DFT results

crystal & system & functional & result \\
\hline
intermediate in the aqueous cleavage of the Ge-Ge bond of GeH2(GeH3)-GeH3 (a cluster model of germanium) by OH⁻ & 1 further explicit water, etchant at 1 mol/L, direct path with no adduct; at this point: with the bond broken and a new group on the center & ωB97M-V/SMD//B3LYP-D4 & net atomic charge of the germanium centre from intrinsic atomic orbitals 0.68 e; q_IAO(leaving Ge) -0.41 e; WBI(Ge–O, new bond) 0.73 \\
first intermediate of Ge-Si bond rupture by H2O aided by H3PO4 in GeH(SiH3)(OH)-SiH3 (cluster representation of SiGe) in water & 3 further explicit waters, etchant at 1 mol/L, direct path with no adduct; at this point: with the bond broken and a new group on the center & ωB97M-V/SMD//B3LYP-D4 & net atomic charge of the germanium centre from intrinsic atomic orbitals 0.99 e; q_IAO(leaving Si) -0.24 e \\
second transition state in the aqueous cleavage of the Ge-H bond of Ge(SiH3)3-H (a cluster model of SiGe) by OH⁻ with N(CH3)4⁺ & 3 further explicit waters, etchant at 1 mol/L, its parts already together, direct path with no adduct; at this point: H transfer & ωB97M-V/SMD//B3LYP-D4 & net atomic charge of the germanium centre from intrinsic atomic orbitals 0.30 e; q_IAO(leaving H) -0.51 e \\
TS3, NH3-assisted Ge-Si hydrolysis of GeH(SiH3)(OH)-SiH3 (SiGe cluster), aq. & 3 further explicit waters, etchant at 1 mol/L, associative path; at this point: H transfer & ωB97M-V/SMD//B3LYP-D4 & net atomic charge of the germanium centre from intrinsic atomic orbitals 0.98 e; q_IAO(leaving Si) -0.02 e \\
the second transition state in the aqueous cleavage of the Ge-Ge bond of Ge(GeH3)(OH)2-GeH3 (a cluster model of germanium) by HF2⁻ & 2 further explicit waters, etchant at 1 mol/L, direct path with no adduct; at this point: 3 H transfers & ωB97M-V/SMD//B3LYP-D4 & net atomic charge of the germanium centre from intrinsic atomic orbitals 1.34 e; q_IAO(leaving Ge) -0.09 e \\
second transition state in the aqueous cleavage of the Ge-H bond of GeH(SiH3)2-H (a cluster model of SiGe) by OH⁻ with N(CH3)4⁺ & 3 further explicit waters, etchant at 1 mol/L, its parts already together, direct path with no adduct; at this point: H transfer & ωB97M-V/SMD//B3LYP-D4 & net atomic charge of the germanium centre from intrinsic atomic orbitals 0.46 e; q_IAO(leaving H) -0.49 e \\
fourth intermediate in the aqueous oxidation of the Ge-Si bond of Ge(SiH3)2(OH)-SiH3 (a cluster model of SiGe) by H2O2 with F⁻ & 3 further explicit waters, etchant at 1 mol/L, its parts already together, multistep oxidation; at this point: with the bond broken and nothing in its place & ωB97M-V/SMD//B3LYP-D4 & net atomic charge of the germanium centre from intrinsic atomic orbitals -0.09 e; q_IAO(leaving Si) 1.00 e \\